DFT results

Q: What does DFT-r2SCAN give for a substitutional Hf impurity at the Ba site (4-fold site) in palmierite-type Ba3Nb2O8 (1 in 6) (remark: doubtful)?
A: The substitution energy is 4.72 eV.

Task: estimate the DFT-PBEsol result for Ni substituting for Si in epsilon-FeSi (P213) (1 in 16) (remark: doubtful).
Answer: substitution energy 2.21 eV

Q: What does DFT-HSE06 give for Fe substituting for Al in zinc-blende AlAs (F-43m) (1 in 27) (remark: doubtful: it includes the strain energy of another functional's geometry)?
A: The substitution energy is 1.74 eV.

Task: estimate the DFT-HSE06 result for Pt substituting for Cu (site 1 of 2) in NiCu6Zn (P4/mmm) (1 in 24).
Answer: substitution energy -0.76 eV

Q: What does DFT-HSE06 give for Cd substituting for Y in SrYCuS3 (Cmcm) (1 in 6) (remark: doubtful: it includes the strain energy of another functional's geometry)?
A: The substitution energy is 6.09 eV.

Task: estimate the DFT-HSE06 result for a substitutional Ti impurity at the Se site (site 1 of 2) in gamma-GaSe (R3m) (1 in 14) (remark: doubtful: it includes the strain energy of another functional's geometry).
Answer: substitution energy 3.65 eV

Q: What does r2SCAN+rVV10 give for Zn substituting for Al in LaCo4Al (P-6m2) (1 in 6)?
A: The substitution energy is 0.45 eV.

Task: estimate the DFT (LDA) result for a substitutional F impurity at the O site in K2O3Pb2 (I2_13) (1 in 12) (remark: doubtful: it includes the strain energy of another functional's geometry).
Answer: substitution energy -0.58 eV

Q: What does DFT-HSE06 give for a substitutional Cu impurity (site 2 of 2) in 4H hexagonal Ag (1 in 36)?
A: The substitution energy is 0.29 eV.

Q: What does rMS-RPBEl give for a substitutional B impurity at the C site (site 4 of 6) in C8NbTa4V3 (Pmm2) (1 in 16) (remark: doubtful: it includes the strain energy of another functional's geometry)?
A: The substitution energy is 0.18 eV.

Q: What does MS0 give for a substitutional Pb impurity at the Ba site (6-fold site) in Ba3MoO6 (C2/m) (1 in 12) (remark: doubtful: it includes the strain energy of another functional's geometry)?
A: The substitution energy is 3.79 eV.

Q: What does DFT-r2SCAN give for a substitutional Cu impurity at the Pt site in PtZn3 (Pm-3m) (1 in 8) (remark: doubtful)?
A: The substitution energy is 1.46 eV.

Task: estimate the r2SCAN+D3(BJ)-ATM result for a substitutional Hf impurity at the Nb site (site 2 of 4) in Nb4O12V (P1) (1 in 8).
Answer: substitution energy -1.67 eV

Task: estimate the DFT-r2SCAN result for a substitutional Ni impurity at the Pd site (next to 4 Ag and 8 Pd) in AgAuPd6 (P4/mmm) (1 in 24).
Answer: substitution energy 0.30 eV

Task: estimate the DFT-HSE06 result for a substitutional N impurity at the O site in FOSc (Pnma) (1 in 16).
Answer: substitution energy 6.01 eV

Q: What does r2SCAN+SOC give for a substitutional I impurity at the Te site (site 1 of 3) in a sheet of Ta2Te3 (1 in 18) (remark: doubtful: it includes the strain energy of another functional's geometry)?
A: The substitution energy is 0.46 eV.